With HSE06+D3, we obtain for C6Cl2N2S4 (P21/c) (-1.2% biaxial strain in the (001) plane) a CBM effective mass of 1.62 m₀.